Calculated properties

TlAu3Sc4 (space group R-3m), external pressure of 3 GPa by r²SCAN+D3(BJ)-ATM => DOS within ~0.2 eV of E_F 0.685 states/eV per atom
NbTa2TiC4 (space group Pmm2) by DFT-LDA => enthalpy of formation -0.76 eV per atom
ordered Cs0.5K1.5AgAs (space group Pm) by r²SCAN => enthalpy of formation -0.48 eV per atom
Sr2Pt2Ga (space group C2/m) by GGA-PBEsol => average volume per atom 23.0 Å³/atom
ordered YHf0.5Ti0.5NO2 (space group C2) by PBEsol+DMFT => largest local d moment surviving at long times in the paramagnet 0.000 Bohr magnetons, instantaneous d-shell moment (maximum over sites) 1.262 Bohr magnetons
CaCsP (space group P4/nmm) by PET-MAD-S 1.6 (machine-learned potential) => average volume per atom 34.8 Å³/atom
Ga2LaGe2 (space group I4/mmm) by r²SCAN => enthalpy of formation -0.44 eV per atom
NbZr2Sb (space group Ama2) by GGA-PBEsol => average volume per atom 20.1 Å³/atom
ordered Mg0.5Zn0.5O (space group P-4m2) by GGA-PBEsol => average volume per atom 11.8 Å³/atom
Al2AgNiRu (space group I4mm), +1.5% (001) biaxial strain by r²SCAN => direction-averaged ω_p 4.894 eV, in-plane Drude plasma frequency 5.104 eV, unscreened plasma frequency along c 4.443 eV, directionally averaged resistivity–mean free path product 12.64 10⁻¹⁶ Ω m², basal-plane ρλ 11.35 10⁻¹⁶ Ω m², product of resistivity and electron mean free path along the c direction 16.37 10⁻¹⁶ Ω m²
Zn7Pd (space group Fm-3m) by SG4 => enthalpy of formation -0.17 eV per atom
Ni2YLa (space group Pm) by HSEsol => average volume per atom 20.5 Å³/atom